Q: What does r²SCAN+rVV10 give for Ba3La3MgTe8 [R-3m]?
A: The states at the Fermi level is 0.27 per eV per atom.

Q: What does r²SCAN+rVV10 give for C2H7N4SBr [P-1]?
A: The electrons per atom (filled shells, C 2p) is 1.8, the band centre from the valence band top (filled shells, C 2p) is -6.55 eV, the electrons per atom (filled shells, H 1s) is 0.5, the band centre from the valence band top (filled shells, H 1s) is -8.06 eV, the electrons per atom (filled shells, N 2p) is 3.8 and the band centre from the valence band top (filled shells, N 2p) is -5.92 eV.